Calculated properties

When the reaction N2O* → N2* + O* on Ru(0001) precovered with 5.9 Cl per nm² (1.02 nm² cell) is calculated with optB88-vdW//rev-vdW-DF2 (remark: the same calculation in rev-vdW-DF2 missed its lab check on clean surfaces' barriers; the saddle is mainly another motion than the bond's breaking), the forward barrier E$_a$,fwd, referenced to the adsorbed reactant is 0.73 eV, the reverse activation barrier from the separately adsorbed products is 3.75 eV, the E$_{TS}$ relative to the gas-phase reactant is -0.05 eV and the difference in gas-referenced transition-state energy between the covered and clean surfaces (covered − clean) is 1.12 eV. We ran rev-vdW-DF2 on MoO$_2$I$_2$* → MoOI$_2$* + O* on Mo(321) already carrying 10.8 × 10¹⁴ H adatoms/cm² (supercell area of 1.11 nm²) (remark: this method missed its lab check on clean surfaces' barriers; the layer rearranges into a higher form than its reference, and a lower one may exist; it may split as it lands) and found that its forward barrier E$_a$,fwd, referenced to the adsorbed reactant is 0.58 eV. We ran optB88-vdW//rev-vdW-DF2 on the reaction Al(N(CH3)3)* → Al* + N(CH3)3* on Rh(111) precovered with 9.9 AlCl per nm² (supercell area of 1.01 nm²) (remark: the same calculation in rev-vdW-DF2 missed its lab check on clean surfaces' barriers; the surface itself rearranges; the layer rearranges into a higher form than its reference, and a lower one may exist; an adsorbed state may be short-lived; the saddle has no imaginary mode on a rigid slab) and found that its forward barrier E$_a$,fwd, referenced to the adsorbed reactant is 0.67 eV. We ran r2SCAN+rVV10//rev-vdW-DF2 on the reaction Ta(HN(CH3)2)(N(CH3)2)4(NH)* → Ta(N(CH3)2)4(NH)* + HN(CH3)2* on N-terminated ε-TaN(10-11) (remark: the same calculation in rev-vdW-DF2 missed its lab check) and found that its forward barrier E$_a$,fwd, referenced to the adsorbed reactant is 0.22 eV. We ran r2SCAN+rVV10//rev-vdW-DF2 on Zr(CH$_3$C(CH$_2$)CH$_3$)I3* -> ZrI$_3$* + CH$_3$C(CH$_2$)CH$_3$* on D023-ZrAl$_3$(110), Al terminated (remark: the same calculation in rev-vdW-DF2 missed its lab check; only an estimate, as no saddle converged) and found that its forward barrier E$_a$,fwd, referenced to the adsorbed reactant is 1.07 eV. When CCCH$_2$CC(O)O(a) → CCH$_2$CC(O)O(a) + C(a) on the iridium (100) surface is calculated with RPBE//rev-vdW-DF2, the forward barrier E$_a$,fwd, referenced to the adsorbed reactant is 0.84 eV. When the decomposition of adsorbed SiH$_3$CH$_3$ to adsorbed SiH$_2$CH$_3$ and adsorbed H on silicon-terminated Mo$_3$Si(110) with 17.7 preadsorbed silicon atoms per square nanometer (supercell area of 1.35 nm²) is calculated with rev-vdW-DF2 (remark: this method missed its lab check on clean surfaces' barriers; the search may have missed a lower arrangement of the layer), the forward barrier E$_a$,fwd, referenced to the adsorbed reactant is 0.73 eV and the E$_{TS}$ relative to the gas-phase reactant is 0.30 eV. We ran rev-vdW-DF2 on the reaction SiH3N(CH3)2* → SiH2N(CH3)2* + H* on Si-terminated PtSi(011) (axes b < a < c) precovered with 3.8 CH2CHCH2 per nm² (supercell area of 1.58 nm²) (remark: this method missed its lab check on clean surfaces' barriers) and found that its forward barrier E$_a$,fwd, referenced to the adsorbed reactant is 0.40 eV. When the reaction CH2C(O)CHC(O)O* → CH2C(O)CHCO* + O* on Pt(111) is calculated with r2SCAN+rVV10//rev-vdW-DF2 (remark: the same calculation in rev-vdW-DF2 missed its lab check), the forward barrier E$_a$,fwd, referenced to the adsorbed reactant is 1.21 eV. When the surface reaction MoOCl$_4$* → MoOCl$_3$* + Cl* on silicon-terminated tetragonal MoSi$_2$(112) precovered with 3.2 N(CH$_3$)$_2$/nm² (supercell area of 1.24 nm²) is calculated with optB88-vdW//rev-vdW-DF2 (remark: the same calculation in rev-vdW-DF2 missed its lab check on clean surfaces' barriers; the barrier may be too high, as the path starts above the reactants' lowest state; the surface itself rearranges), the forward barrier E$_a$,fwd, referenced to the adsorbed reactant is 0.36 eV, the E$_{TS}$ relative to the gas-phase reactant is -2.42 eV and the difference in gas-referenced transition-state energy between the covered and clean surfaces (covered − clean) is 0.36 eV. We ran r2SCAN+rVV10//rev-vdW-DF2 on CHCCHC(ads) → CCHCC(ads) + H(ads) on RuAl(110) with mixed Al/Ru termination (remark: the same calculation in rev-vdW-DF2 missed its lab check; the slab's lower magnetic state isn't used) and found that its forward barrier E$_a$,fwd, referenced to the adsorbed reactant is 0.71 eV. We ran r2SCAN+rVV10//rev-vdW-DF2 on the reaction Al(CH$_3$CH(CH$_2$)CH$_3$)2(Cp)* → Al(CH$_3$CH(CH$_2$)CH$_3$)2* + (Cp)* on Al-terminated Ni$_2$Al$_3$(10$\bar{1}$1) (remark: the same calculation in rev-vdW-DF2 missed its lab check; an adsorbate's ring lies on the surface, and has nearly left its metal) and found that its forward barrier E$_a$,fwd, referenced to the adsorbed reactant is 0.35 eV.